Calculated properties

Task: estimate the transition-state theory on RPBE with r2SCAN+rVV10's prefactor result for a single Cu adatom on Mo(110) with both in-plane lattice constants reduced by 3% (remark: not checked against measurements).
Answer: single-path hopping rate in the most favourable direction at 25 °C 5.3e+08 s⁻¹, single-path hopping rate in the most favourable direction at 100 °C 2.5e+09 s⁻¹, single-path hopping rate in the most favourable direction at 250 °C 1.5e+10 s⁻¹ and single-path hopping rate in the most favourable direction at 400 °C 3.9e+10 s⁻¹

Q: What does HSE06 (relaxed in HSE06) give for self-trapped holes (a peroxide at charge +2) in amorphous In-Zn oxide (In:Zn = 1:2) (on atoms within a few Å of an O site at the top of the valence band, originally bonded to Zn at 1.99 Å, In at 2.12 Å, In at 2.41 Å, Zn at 2.49 Å) (remark: a learned potential made the glass; not checked against measurements, and a related check on crystals missed; one site in one model; includes a lasting rearrangement of the glass; a lower form of another sort isn't counted)?
A: The effective U parameter (correlation energy) is -0.88 eV.

Task: estimate the r2SCAN+rVV10 result for the band of the symmetric Ge-H stretch of GeH3 bonded to Ge (one mode per cell) at the reacting site after the step GeH4(g) + Cl* → GeH3* + HCl(g) (at a surface Ge atom next to Si) on Cl-covered Si(001)-2×1 (2.4 nm² cell) (remark: not checked against measurements; this method's intensities are noisy on Si and Ge, and weak ones by twofold or more; the product may have lower forms).
Answer: out-of-plane IR intensity per cell 16 km/mol

Q: What does r2SCAN meta-GGA give for an O atom (of a hydroxyl; neighbours Ga at 1.98 Å (which has 5 O), Ga at 2.04 Å (5 O), In at 2.44 Å (5 O); H at 1.001 Å; 1.0 Å from the defect) at interstitial H (charge -1; as a hydroxyl; nearest metals Ga at 2.4 Å, Ga at 2.5 Å, Ga at 2.5 Å, Ga at 2.8 Å and In at 2.9 Å) in amorphous In-Ga oxide (In:Ga = 1:1) (remark: such values missed their lab check; a learned potential made the glass; it may ionize in a larger cell; metals trap two of the electrons, and in HSE06 such forms are almost never as stable as charge +1; includes a lasting rearrangement of the glass)?
A: The C_Q (e²qQ/h) of ¹⁷O is -4.00 MHz and the EFG asymmetry parameter η is 0.15.